Calculated properties

Compound  Space group  Case  Theory  Remark  Result
(001) TbRh2Si2 surface  I4/mmm  Tb-terminated, with Si beneath  r²SCAN  -  work function 2.75 eV
ordered HgGeAs0.5P1.5  C2  H interstitial  r2SCAN with HSE06 band edges  -  transition level above valence band (+1/0) 0.49 eV; transition level below conduction band (+1/0) 0.00 eV
Ga1.25B0.75Se3  Cc  random solid solution  HSE06  -  computed band gap with spin-orbit coupling 2.05 eV
LuBiO3  C2/c  O-site vacancy, at (0.15, 0.04, 0.83), Wyckoff 8f, defect E_form minimized over allowed chemical potentials  r2SCAN with HSE06 band edges  further charges may be stable  formation energy with Fermi level at valence band top (charge +2) -3.40 eV; formation energy with Fermi level at valence band top (charge +1) -0.35 eV; formation energy with Fermi level at valence band top (charge 0) 2.43 eV; formation energy with Fermi level at valence band top (charge -1) 5.96 eV; formation energy with Fermi level at valence band top (charge -2) 9.03 eV
Y2VO4(PO4)  I-4m2  (110) face, terminated by 2 O, with YV beneath, from the bulk band edges  r²SCAN  -  ionization potential 8.09 eV
PtVSe4  Cm  -  r2SCAN+rVV10  -  exfoliation energy 22.5 meV/Å²; exfoliation energy 80 meV/atom; layer step in vacuum level 0.10 eV
(001) AgCu2TaSe4 surface  P-42m  terminated by half a layer of Ag, with 2 Se beneath  r2SCAN+rVV10  -  outer atoms move out from slab middle (Ag) -0.20 Å
(100) C12H8N4S4Zn surface  C2/c  S-terminated, with CH beneath, from the bulk band edges  r2SCAN+rVV10  -  ionization potential 6.60 eV
(011) BaSn2S5 surface  Pccn  S-terminated, with S and S beneath  r2SCAN+rVV10  -  surface energy 0.49 J/m²
AuAsO4  C2/c  interstitial O  r2SCAN with HSE06 band edges  further charges may be stable  transition level above valence band (+1/0) 1.03 eV; transition level below conduction band (+1/0) 2.69 eV; transition level above valence band (0/-1) 2.88 eV; transition level below conduction band (0/-1) 0.84 eV
CaGa2Se4  I422  Se on Ga's site, in the growth that favours it most  r2SCAN+rVV10 with HSE06 band edges  further charges may be stable  formation energy with Fermi level in mid gap 1.74 eV
Ni3Sn4  C2/m  single tungsten impurity atom  r²SCAN  it replaces Ni; with a chemical potential of -0.42 eV for the replaced atom  heat of solution from its element 1.96 eV